DFT results

Within PBE, Ti3HfCP3 (R3m) is found to have a formation energy of -1.00 eV per atom.

Within MACE-MPA-0 (machine-learned potential), AgInI2 (I4/mcm) is found to have a volume of 35.1 Å³ per atom.